## orthorhombic Pca2_1 ZrO<sub>2</sub>:Ca (3.12% of cation sites) with compensating vacancies on 1.56% and additional uncompensated vacancies on 1.56% of the O sites, zero external stress, random alloy modelled by one Zr<sub>31</sub>CaO<sub>62</sub> SQS
HSE06 results
remark: not checked against measurements
tr(ε^S)/3 (static, relative): 25.2
one third of the trace of the optical dielectric tensor: 4.78
ε<sub>a</sub> at fixed strain (static, long axis): 21.1
static dielectric tensor component ε<sub>22</sub> at constant strain: 26.3
κ along the polar axis c (static, fixed strain): 28.2

## amorphous phase of In-Ga-Zn-O with 1:1:2 cation stoichiometry, Zn atom (bonded to 4 O; 3.34 Å from the defect) at interstitial H (charge -1; as a hydroxyl; nearest metals Zn at 2.3 Å, Zn at 2.3 Å, Ga at 2.5 Å, Ga at 2.8 Å and In at 3.0 Å)
r2SCAN results
remark: such values missed their lab check; a learned potential made the glass; metals trap two of the electrons, and in HSE06 such forms are almost never as stable as charge +1
C_Q(⁶⁷Zn): 33.0 MHz
electric-field-gradient (EFG) asymmetry η: 0.17

## H–Si(111) (one H on each surface Si), ordered monolayer of the alkyne C12H5F17 (Si-H* + R-C≡CH → Si-CH=CHR*, R = 1H,1H,2H,2H-perfluorodecyl), molecules packed at 2.61 per nm², 1 to a cell
r2SCAN+rVV10 on rev-vdW-DF2 geometries results
remark: this kind of calculation missed its lab check; such changes were mostly too negative
work function shift relative to the uncoated surface, from the vacuum potential step in the absence of band bending: 0.64 eV

## O vacancy with 2 N in place of 2 O beside it near the interface of amorphous Al<sub>2</sub>O<sub>3</sub> on amorphous InGaZnO<sub>4</sub>, depth in a-InGaZnO<sub>4</sub> = 1.5 Å, relative to interface 1
HISS results
remark: one site in one model; a metastable level in HSE06; the glass itself may hold the carrier; the same calculation in HSE06 missed its lab check
ε(+2/+1) − E<sub>VBM</sub>, a-InGaZnO<sub>4</sub>: 3.45 eV

## BN adspecies on the Si-terminated (011) surface of IrSi (cell axes b < a < c)
rev-vdW-DF2 results
net adsorbate charge (Bader partitioning of the electron density): -0.78 e
adsorption-induced work function change at a coverage of one adsorbate per 1.57 nm²: 0.11 eV
harmonic ν<sub>max</sub> of the adsorbate: 1443 cm^-1

## AlN(10-10), with one OH on each top Al and one H on each top N, etch step *Al + *OH + HF(g) → *Al-F + H2O(g) (HF turning OH into H2O), 0.93 nm² cell
r2SCAN+rVV10 results
remark: the surface is metastable, as it has a lower form
vacuum-referenced energy of the slab's highest occupied state after reaction and desorption of any volatile product: -7.17 eV
slab LUMO energy vs. vacuum after reaction, with any gas-phase product removed: -2.06 eV
outward surface dipole change per cell from before to after the step, with any gas-phase product removed: -0.11 e Å

## the aqueous cleavage of the Si-O bond of SiF3-OSi(OH)3 (a cluster model of SiO2) by two HF, 3 further explicit waters, etchant at 1 mol/L, its parts already together, associative path
r2SCAN-D4/SMD//B3LYP-D4 results
remark: this method missed its lab check
G(INT3, adduct) − G(separated reactants) at 25 °C: -15.6 kJ/mol
G(TS4) − G(separated reactants) for Si-O cleavage at 25 °C: -4.9 kJ/mol
Gibbs free energy change from the separated reactants to the product complex at 25 °C: -18.4 kJ/mol

## the gas-phase dissociation SbClBr⁻ → SbCl⁻ + Br
ωB97M-V//ωB97X-D3(BJ) results
remark: not checked against measurements; a ground state's spin is unsure
dissociation energy (T = 0 K): 2.94 eV

## atomic Si adlayer on Co/Si-terminated CoSi<sub>2</sub>(110), surface cell area 1.21 nm²
RPBE//rev-vdW-DF2 results
remark: not checked against measurements; lies above a mixture of thinner and denser layers in rev-vdW-DF2
average formation energy per adsorbed species at 2.5 per square nanometre, relative to SiH<sub>4</sub> and H<sub>2</sub> in the gas phase: -0.06 eV
average formation energy per adsorbed species at 4.9 per square nanometre, relative to SiH<sub>4</sub> and H<sub>2</sub> in the gas phase: -0.11 eV
average formation energy per adsorbed species at 7.4 per square nanometre, relative to SiH<sub>4</sub> and H<sub>2</sub> in the gas phase: -0.06 eV
average formation energy per adsorbed species at 9.9 per square nanometre, relative to SiH<sub>4</sub> and H<sub>2</sub> in the gas phase: -0.07 eV

## initially bare Ge(100), with buckled dimers (p(2×2)), after adsorbing 4.7 Cl per nm², 1.28 nm² cell
RPBE//r2SCAN+rVV10 results
remark: r2SCAN+rVV10 missed its lab check on level shifts
E<sub>vac</sub>(modified) − E<sub>vac</sub>(unmodified), each relative to the potential deep in the slab: 1.21 eV

## [CoI(H<sub>2</sub>O)<sub>5</sub>]+ in water, octahedral, S = 3/2
B3LYP-D4/C-PCM with no outer waters results
highest harmonic frequency: 3827 cm^-1

## AlClF<sub>2</sub> on Al/Ni-terminated NiAl(110)
rev-vdW-DF2 results
vibrational zero-point energy change accompanying adsorption: 0.02 eV
net adsorbate charge (Bader partitioning of the electron density): -0.41 e
adsorption-induced work function change at a coverage of one adsorbate per 0.94 nm²: 0.56 eV
harmonic ν<sub>max</sub> of the adsorbate: 581 cm^-1